Within r2SCAN meta-GGA, cubic Si3N4 (P = 1.5 GPa) (remark: doubtful: it includes the strain energy of another functional's geometry) is found to have an enthalpy relative to the P31c structure of 142.9 meV/atom.
Within PBE+U, CsCdMnF6 (cesium cadmium manganese fluoride) (Imma, orthorhombic) is found to have a lattice constant a of 7.729 Å, a lattice constant b of 8.104 Å and a lattice constant c of 10.53 Å.
NaLiNb2O6 (sodium lithium niobium oxide) (R3, rhombohedral) was studied in GGA-PBE, where its volume equals 11.8 Å³/atom.
InGa2AlP4 (indium gallium aluminum phosphide) (Cm, monoclinic) was studied in PET-MAD-S 1.6 (machine-learned potential), where its energy of formation equals -0.51 eV/atom.